At the r²SCAN level, S hopping between interstitial positions in rhombohedral perovskite lanthanum aluminium oxide (path: the lowest for long-range travel along one line, charge +2) (remark: rough, as the host's stress is far from linear; a rival form or path lies close; an unconfirmed saddle; not checked against measurements) shows a lowest principal value of the saddle's elastic dipole less the ground state's orientation average (positive if it expands the crystal) of 0.3 eV, a middle principal value of the saddle's elastic dipole less the ground state's orientation average (positive if it expands the crystal) of 2.3 eV and a highest principal value of the saddle's elastic dipole less the ground state's orientation average (positive if it expands the crystal) of 13.2 eV.

According to GGA-PBEsol, Sn migration by the vacancy mechanism in zinc-blende GaP (F-43m) (path: the lowest for long-range travel, on Ga's site, paired with a vacancy of Ga, charge -2) (remark: a rival form or path lies close; not checked against measurements) has a lowest principal value of the saddle's elastic dipole less the ground state's orientation average (positive if it expands the crystal) of -3.6 eV, a middle principal value of the saddle's elastic dipole less the ground state's orientation average (positive if it expands the crystal) of 0.2 eV and a highest principal value of the saddle's elastic dipole less the ground state's orientation average (positive if it expands the crystal) of 5.0 eV.

At the r²SCAN level, Au hopping between interstitial positions in CuAu-I ordered InGaAs2 (an ordered alloy, path: the lowest for long-range travel within one plane, charge +1) (remark: a rival form or path lies close; not checked against measurements) shows a lowest principal value of the saddle's elastic dipole less the ground state's orientation average (positive if it expands the crystal) of -8.0 eV, a middle principal value of the saddle's elastic dipole less the ground state's orientation average (positive if it expands the crystal) of -2.4 eV and a highest principal value of the saddle's elastic dipole less the ground state's orientation average (positive if it expands the crystal) of 3.3 eV.

At the r²SCAN level, Pd hopping between interstitial positions in zinc-blende gallium monoarsenide (path: the lowest for long-range travel, charge 0) (remark: a rival form or path lies close; an unconfirmed saddle; this method missed its lab check) shows a lowest principal value of the saddle's elastic dipole less the ground state's orientation average (positive if it expands the crystal) of -3.6 eV, a middle principal value of the saddle's elastic dipole less the ground state's orientation average (positive if it expands the crystal) of -1.9 eV and a highest principal value of the saddle's elastic dipole less the ground state's orientation average (positive if it expands the crystal) of -0.8 eV.

At the HSE level, K hopping between interstitial positions in C-type yttrium sesquioxide (path: the lowest for long-range travel, charge +1) (remark: not checked against measurements) shows a lowest principal value of the saddle's elastic dipole less the ground state's orientation average (positive if it expands the crystal) of -3.7 eV, a middle principal value of the saddle's elastic dipole less the ground state's orientation average (positive if it expands the crystal) of 5.9 eV and a highest principal value of the saddle's elastic dipole less the ground state's orientation average (positive if it expands the crystal) of 12.4 eV.

At the GGA-PBEsol level, H migration by the interstitial mechanism in ZrSiO4 (I41/amd) (path: the lowest for long-range travel, charge -1) (remark: not checked against measurements) shows a lowest principal value of the saddle's elastic dipole less the ground state's orientation average (positive if it expands the crystal) of -6.5 eV, a middle principal value of the saddle's elastic dipole less the ground state's orientation average (positive if it expands the crystal) of -1.7 eV and a highest principal value of the saddle's elastic dipole less the ground state's orientation average (positive if it expands the crystal) of 3.1 eV.

At the GGA-PBEsol level, Cl migration by the interstitial mechanism in θ-Al2O3 (C2/m) (path: the lowest for long-range travel along one line, charge +1) (remark: a rival form or path lies close; not checked against measurements) shows a lowest principal value of the saddle's elastic dipole less the ground state's orientation average (positive if it expands the crystal) of -10.3 eV, a middle principal value of the saddle's elastic dipole less the ground state's orientation average (positive if it expands the crystal) of -1.6 eV and a highest principal value of the saddle's elastic dipole less the ground state's orientation average (positive if it expands the crystal) of 5.4 eV.

At the DD-r2SCAN level, O-vacancy-assisted migration of O-site Cl in hafnium(IV) silicate (HfSiO4) (I41/amd) (path: the lowest for long-range travel, charge +1) (remark: not checked against measurements) shows a lowest principal value of the saddle's elastic dipole less the ground state's orientation average (positive if it expands the crystal) of -13.2 eV, a middle principal value of the saddle's elastic dipole less the ground state's orientation average (positive if it expands the crystal) of -4.4 eV and a highest principal value of the saddle's elastic dipole less the ground state's orientation average (positive if it expands the crystal) of 14.4 eV.

According to HSE, Sn-vacancy-assisted migration of Sn-site Zr in rutile tin(IV) oxide (path: the lowest for long-range travel, charge -4) (remark: not checked against measurements) has a lowest principal value of the saddle's elastic dipole less the ground state's orientation average (positive if it expands the crystal) of -13.2 eV, a middle principal value of the saddle's elastic dipole less the ground state's orientation average (positive if it expands the crystal) of -5.9 eV and a highest principal value of the saddle's elastic dipole less the ground state's orientation average (positive if it expands the crystal) of 12.4 eV.

At the r²SCAN level, Ti hopping between interstitial positions in alpha-quartz germanium(IV) oxide (P3121) (path: the lowest for long-range travel along one line, charge +4) (remark: a rival form or path lies close; not checked against measurements) shows a lowest principal value of the saddle's elastic dipole less the ground state's orientation average (positive if it expands the crystal) of -4.6 eV, a middle principal value of the saddle's elastic dipole less the ground state's orientation average (positive if it expands the crystal) of 1.7 eV and a highest principal value of the saddle's elastic dipole less the ground state's orientation average (positive if it expands the crystal) of 4.1 eV.

According to GGA-PBEsol, P hopping between interstitial positions in red copper oxide (Cu2O) (Pn-3m) (path: the lowest for long-range travel, charge +1) (remark: a rival form or path lies close; not checked against measurements) has a lowest principal value of the saddle's elastic dipole less the ground state's orientation average (positive if it expands the crystal) of -9.0 eV, a middle principal value of the saddle's elastic dipole less the ground state's orientation average (positive if it expands the crystal) of -7.8 eV and a highest principal value of the saddle's elastic dipole less the ground state's orientation average (positive if it expands the crystal) of -5.0 eV.

According to GGA-PBEsol, Sn migration by the vacancy mechanism in zinc-blende AlAs (F-43m) (path: the lowest for long-range travel, on Al's site, paired with a vacancy of Al, charge -2) (remark: a rival form or path lies close; not checked against measurements) has a lowest principal value of the saddle's elastic dipole less the ground state's orientation average (positive if it expands the crystal) of -3.6 eV, a middle principal value of the saddle's elastic dipole less the ground state's orientation average (positive if it expands the crystal) of 0.1 eV and a highest principal value of the saddle's elastic dipole less the ground state's orientation average (positive if it expands the crystal) of 3.5 eV.